{"compound": "CsTlCl3", "space_group": "Fm-3m", "method": "DFT-r2SCAN", "calculated minimum vertical gap between the valence and conduction bands [eV]": 1.82}
{"compound": "Sm2Tc2O6N", "space_group": "I41md", "method": "DFT-r2SCAN", "remark": "4f moments left out", "largest atomic magnetic moment [μ_B]": 0.73, "net magnetization [T]": 0.00, "magnitude of the spin polarisation P at the Fermi energy [%]": 0.0, "energy by which FM order is favored over the best competing order [meV per magnetic atom]": -52.9}
{"compound": "LiVCl3", "space_group": "R-3", "method": "r2SCAN+U+rVV10", "V/N [Å3/atom]": 19}
{"compound": "barium lanthanum gallium sulfide (Ba2LaGaS5)", "space_group": "Ima2", "method": "DFT-HSE06", "calculated minimum vertical gap between the valence and conduction bands [eV]": 2.93}
{"compound": "cesium calcium yttrium chloride (CsCaYCl6)", "space_group": "F-43m", "method": "DFT-PBE", "ΔHf [eV atom⁻¹]": -2.3}
{"compound": "KSi2O4Cl", "space_group": "R-3m", "method": "r2SCAN+rVV10", "magnetic moment per atom [μ_B/atom]": 0.0}
{"compound": "cesium sodium aluminum fluoride (Cs2NaAl3F12)", "space_group": "R-3m", "method": "DFT-PBE", "calculated minimum vertical gap between the valence and conduction bands [eV]": 6.94}
{"compound": "zirconium tin nitride (Zr2SnN)", "space_group": "P63/mmc", "method": "DFT-r2SCAN", "ΔHf [eV atom⁻¹]": -1.2}
{"compound": "MnB2O4", "space_group": "Ama2", "method": "r2SCAN+U", "V/N [Å3/atom]": 8}
{"compound": "cubic lead magnesium tungstate", "experiment": "Pb2MgWO6 (C2221): density 9190 kg/m³", "method": "DFT-r2SCAN", "ρ [g/cm3]": 9.43, "energy relative to competing phases [meV atom⁻¹]": 13, "cohesive energy of the solid [eV atom⁻¹]": 5.31}
{"compound": "colquiriite-type LiCaCoF6", "system": "spin-unpolarized", "method": "DFT-r2SCAN", "calculated minimum vertical gap between the valence and conduction bands [eV]": 2.41}
{"compound": "Mn2SiO5", "space_group": "C2/c", "method": "r2SCAN+U", "calculated minimum vertical gap between the valence and conduction bands [eV]": 1.27}
{"compound": "Mg2SbN3", "space_group": "P42/mnm", "method": "DFT-HSE06", "calculated minimum vertical gap between the valence and conduction bands [eV]": 2.72}
{"compound": "ScZr5Al2 intermetallic", "space_group": "I4/mmm", "method": "DFT-r2SCAN", "ρ [g/cm3]": 5.49, "energy relative to competing phases [meV atom⁻¹]": 15, "cohesive energy of the solid [eV atom⁻¹]": 5.25, "DOS(EF) [per eV per atom]": 0.85}
{"compound": "antimony arsenide", "space_group": "P213", "method": "r2SCAN+rVV10", "ΔHf [eV atom⁻¹]": 0.0}
{"compound": "cesium nickel arsenide (Cs2NiAs2)", "space_group": "Cmcm", "method": "DFT-HSE06", "calculated energy band gap [eV]": 1.6}
{"compound": "Hg4SF2", "space_group": "Fmm2", "method": "r2SCAN+D4", "magnetic moment per atom [μ_B/atom]": 0.0}
{"compound": "Ba3In2Sn2 intermetallic", "space_group": "Pmma", "method": "DFT-r2SCAN", "V/N [Å3/atom]": 39}
{"compound": "CoRhGe", "space_group": "Cmcm", "method": "DFT-PBEsol", "ΔHf [eV atom⁻¹]": -0.3}
{"compound": "Rh2NbGa", "space_group": "Fm-3m", "method": "DFT-r2SCAN", "magnetic moment per atom [μ_B/atom]": 0.3}
{"compound": "thallium scandium fluoride (TlScF4)", "space_group": "I4/mcm", "method": "DFT-r2SCAN", "ΔHf [eV atom⁻¹]": -3.5}
{"compound": "Ce2Mg3Co2 intermetallic", "space_group": "Cmmm", "method": "DFT-r2SCAN", "ΔHf [eV atom⁻¹]": -0.1}
{"compound": "cesium potassium hydride (CsKH2)", "space_group": "R-3m", "system": "start: HSE06", "method": "GW (G₀W₀@HSE06)", "calculated energy band gap [eV]": 5.3}
{"compound": "EuTe2", "space_group": "Pnma", "method": "DFT-PBE", "largest atomic magnetic moment [μ_B]": 6.78, "net magnetization [T]": 0.00, "energy by which FM order is favored over the best competing order [meV per magnetic atom]": -6}
{"compound": "Fe8Co7Rh3 intermetallic", "space_group": "P4/mbm", "method": "DFT-r2SCAN", "ΔHf [eV atom⁻¹]": -0.2}
{"compound": "copper(I) chloride", "space_group": "I41/a", "experiment": "CuCl (F-43m): band gap 3.5 eV (direct)", "method": "DFT-HSE06", "calculated minimum vertical gap between the valence and conduction bands [eV]": 3.28}
{"compound": "lanthanum yttrium iron iodide (LaYFe2I)", "space_group": "P3m1", "method": "DFT-PBE", "ΔHf [eV atom⁻¹]": -0.5}
{"compound": "Rb3Ni2MnCl9", "space_group": "P4/mmm", "method": "r2SCAN+U+rVV10", "ρ [g/cm3]": 3.52, "energy relative to competing phases [meV atom⁻¹]": 30}
{"compound": "Ni9Bi intermetallic", "space_group": "I4/mmm", "method": "DFT-r2SCAN", "remark": "the magnetic order is undecided", "largest atomic magnetic moment [μ_B]": 0.86, "net magnetization [T]": 0.54, "magnitude of the spin polarisation P at the Fermi energy [%]": 65, "energy by which FM order is favored over the best competing order [meV per magnetic atom]": 0.0}
{"compound": "magnesium zirconium silicide (MgZr2Si2)", "space_group": "P4/mbm", "method": "DFT-r2SCAN", "ρ [g/cm3]": 4.79, "cohesive energy of the solid [eV atom⁻¹]": 5.17, "DOS(EF) [per eV per atom]": 0.688}
{"compound": "SrPd2Cd2 intermetallic", "space_group": "I4/mmm", "method": "r2SCAN+rVV10", "ρ [g/cm3]": 7.80, "energy relative to competing phases [meV atom⁻¹]": 46, "cohesive energy of the solid [eV atom⁻¹]": 3.19, "DOS(EF) [per eV per atom]": 0.32}
{"compound": "actinium iridium iodide (Ac6IrI10)", "space_group": "P-1", "method": "r2SCAN+rVV10", "V/N [Å3/atom]": 46}